Calculated properties

DyRh₃B₂ in P6/mmm
functional: r2SCAN
formation energy: -0.79 eV/atom

Ti-Zn-Ga compound Ti<sub>3</sub>Zn<sub>4</sub>Ga<sub>2</sub> in C2/m, monoclinic
functional: r2SCAN
formation energy: -0.35 eV/atom